Computed values

Formula; Symmetry; Functional; Enthalpy of formation [eV per atom]
GdAgHg22Cd8S32; P-42m; r2SCAN+rVV10; -0.40
GaTi₄Ge₂SbO₁₆; Pmma, No. 51; r2SCAN+rVV10; -2.61